Computed values

Si(001) surface covered with Si4O5N2, Si dangling bond (backed by three Si, a centre of the Pb family) with added F near the interface, 0.9 Å into the Si from interface 1 by HSE06 hybrid DFT (remark: one site in one model; the site was built around H, so may be tight; a lower structure may be missing; not checked against measurements) → binding energy referenced to interstitial fluorine 5.3 Å inside the silicon (positive when bound, Fermi level at the silicon valence band edge) 1.72 eV, Eb (relative to F_i at 5.3 Å depth in Si, EF = EV + Eg/2 of Si, positive if bound) 2.29 eV, fluorine binding energy relative to its interstitial position 5.3 Å into the silicon (Fermi energy at the conduction-band minimum of Si, positive if favourable) 2.38 eV